BC₂GaK₂ (#12) by HSEsol => volume 14.3 Å³ per atom
chalcopyrite CuTe₂Tl by r²SCAN => density of states within about 0.2 eV of the Fermi level 0.080 states/eV per atom
PtRhSi (#216) by revTPSS => volume 14.7 Å³ per atom
PbS₄Zn₃ (#215) by MACE-MPA-0+D3(BJ) (machine-learned potential) => formation energy -0.63 eV per atom